We ran PBEsol on NbMoN2 [Pmm2] and found that its longest N–X distance (X = first-shell neighbor) is 2.192 Å.

When HfZrMo2N4 [Pmm2] is calculated with r2SCAN, the longest N–X distance (X = first-shell neighbor) is 2.249 Å.

We ran PBE on MnSnN2 [C2/m] ((010) plane strained biaxially by +2.4%) and found that its longest N–X distance (X = first-shell neighbor) is 2.368 Å and its lattice strain perpendicular to the (010) planes is -1.317 %.

When Hf3Ti4N7 [Immm] is calculated with PBE, the longest N–X distance (X = first-shell neighbor) is 2.265 Å.

When Hf2WMoN4 [C2/m] (-1.2% uniaxial strain parallel to [010]) is calculated with r2SCAN, the longest N–X distance (X = first-shell neighbor) is 2.262 Å and the average lateral strain is 0.298 %.

We ran PBEsol on Ta3CN2 [Amm2] and found that its longest N–X distance (X = first-shell neighbor) is 2.190 Å.

We ran r2SCAN on Ti3MoN2 [Imm2] (+1.5% uniaxial strain parallel to [001]) and found that its longest N–X distance (X = first-shell neighbor) is 2.091 Å and its average lateral strain is -0.325 %.

When InGaN2 [Pmc21] (+0.75% uniaxial strain along [010]) is calculated with PBEsol, the longest N–X distance (X = first-shell neighbor) is 2.171 Å and the average lateral strain is -0.226 %.

When Sc3InAlN5 [Cm] ((100) plane strained biaxially by +3.6%) is calculated with r2SCAN, the longest N–X distance (X = first-shell neighbor) is 2.494 Å and the lattice strain perpendicular to the (100) planes is -1.736 %.

When WMo7N8 [P2/m] (+1% uniaxial strain parallel to [100]) is calculated with PBE, the longest N–X distance (X = first-shell neighbor) is 2.228 Å and the average lateral strain is -0.228 %.

When Al2B3N2P3 [Cm] (-1.5% uniaxial strain along [010]) is calculated with LDA, the longest N–X distance (X = first-shell neighbor) is 1.923 Å and the average lateral strain is 0.277 %.

When wurtzite-derived MgGeN2 ((001) plane strained biaxially by -0.75%) is calculated with PBEsol, the longest N–X distance (X = first-shell neighbor) is 2.100 Å and the lattice strain perpendicular to the (001) planes is 0.480 %.

When GaB2N3 [Imm2] (-0.8% biaxial strain in the (001) plane) is calculated with PBEsol, the longest N–X distance (X = first-shell neighbor) is 1.625 Å and the lattice strain perpendicular to the (001) planes is 0.534 %.

We ran PBEsol on Hf3NbN4 [C2/m] ((010) plane strained biaxially by +1.2%) and found that its longest N–X distance (X = first-shell neighbor) is 2.319 Å and its lattice strain perpendicular to the (010) planes is -0.795 %.

We ran PBEsol on Ta4C3N [Fmm2] and found that its longest N–X distance (X = first-shell neighbor) is 2.268 Å.

When Sc6InN7 [Immm] (at p = 3 GPa) is calculated with LDA, the longest N–X distance (X = first-shell neighbor) is 2.290 Å and the volume strain εV is -1.304 %.